{"formula": "borophosphosilicate glass with a 3:2:14 molar ratio of boron to phosphorus to silicon (model composition Si28B6P4O75)", "case": "reaction P-O + CH3OH → P-OCH3 + H-O of one molecule with one P-O bond, at one 1.57 Å bond picked for a low product, with the attacked P bonded to 4 O, and the leaving O to 1 P and 1 Si at an angle of 151° to the bond, in the product", "xc": "r2SCAN+rVV10", "remark": "the glass is a bond-switching model", "Bader charge of the attacked P [e]": 3.77, "Bader charge of the leaving O [e]": -1.51, "Bader charge of the molecule's O [e]": -1.35, "Bader charge of the transferred H [e]": 0.70}